| Compound | Symmetry | Case | Method | Remark | Static k value | experimental value |
|---|---|---|---|---|---|---|
| Ag2 S3 Si1 | #36 | - | r²SCAN | - | 9.3 | - |
| aluminum tantalate | #13 | - | PBEsol | - | 19.9 | - |
| Cd2 Ga1 Li1 S4 | #121 | in the unit cell of LiZn$_{2}$GaS$_{4}$ | r2SCAN+D4 | - | 7.5 | - |
| hafnia | #31 | sheared by +3.38% between the [100] and [010] axes | r2SCAN+D3(BJ)-ATM | - | 20.3 | unstrained HfO2 (phase not stated): static permittivity = 25 (298 K) |
| Ba1 F1 Na1 S1 | #129 | - | r2SCAN+D3(BJ)-ATM | - | 10.3 | - |
| Rb2PtS2 | Immm | - | r²SCAN | - | 8.2 | - |
| Hf1 O6 Sc1 Ta1 | #102 | uniaxial [100] strain of +4.5%, laterally clamped | r²SCAN | - | 40.4 | - |
| AgVF6 | C2/m | +2% uniaxial strain along [010] | PBEsol | doubtful | 8.0 | - |
| Al2 Ge1 Mg1 N4 | #6 | - | PBEsol | - | 9.1 | - |
| Li2 Lu1 S4 Y1 | #119 | - | r²SCAN | - | 21.4 | - |
| Ca4 Mg1 O6 Zn1 | #12 | - | r²SCAN | - | 17.6 | - |
| Cu1 Ga2 Li1 Se4 | #82 | uniaxial [110] strain of +1.5%, laterally clamped | r²SCAN | doubtful | 9.7 | - |
| F4 In1 Y1 | #15 | - | PBEsol | - | 16.7 | - |
| Li4Cl3Br | Pm-3m | - | PBEsol | - | 15.0 | - |
| Cl6 Li1 Rb1 Sn1 | #149 | at a pressure of 2 GPa | PBEsol | - | 5.8 | - |
| Ag2 Cs1 K1 O4 | #5 | biaxial ε$_{∥}$ = -3%, (001) plane | PBEsol | - | 6.9 | - |
| Be1 Te4 Zn3 | #121 | biaxial ε$_{∥}$ = -1%, (001) plane | PBEsol | - | 10.7 | - |
| Ga1 In1 O7 Zn4 | #194 | uniaxial [1$\bar{1}$00] strain of +3%, laterally clamped | PBEsol | doubtful | 11.8 | - |
| Br5 I1 In1 Na2 Y1 | #1 | - | PBEsol | - | 9.9 | - |
| TiO2 | C2/m | - | r²SCAN | - | 53.2 | TiO2 (rutile, P42/mnm): static permittivity = 100 (ceramic) |
| Al1 H1 K1 Sb1 | #160 | biaxial ε$_{∥}$ = +2%, (0001) plane | r²SCAN | - | 9.5 | - |
| zirconium disulfide | #12 | - | r²SCAN | - | 37.8 | ZrS2 (CdI2 type, P-3m1): static permittivity = 34.5 (in the basal plane, 298 K, infrared reflectance) |
| C1 Ga3 Ge1 N3 | #6 | at a pressure of 1.5 GPa | PBEsol | - | 10.8 | - |
| K1 Na2 O4 V1 | #121 | at a pressure of 2.5 GPa | PBEsol | - | 7.1 | - |